First-principles data

PBE0-D3(BJ)/SMD//B3LYP-D4 run on aqueous cleavage of the Si-C bond of SiF3-CH2SiH3 (a cluster model of SiC or SiCO) by HF with H3O⁺, 3 further explicit waters, etchant at 1 mol/L, its parts already together, associative path (remark: this method missed its lab check) finished: Gibbs free energy barrier at 25 °C (largest rise from the reactants or any preceding minimum) = 152.4 kJ mol⁻¹, log10(k_Eyring/s⁻¹) per bond at 25 °C with 1 mol/L pre-associated etchant = -13.9
DD-RSH-CAM + a hydrogenic model with r2SCAN's band mass run on 3R-MoS2, Al_i (remark: a lower state may be missing; this method missed its lab check) finished: E(+1/0) - E_VBM = 1.25 eV, E_CBM - E(+1/0) = 0.08 eV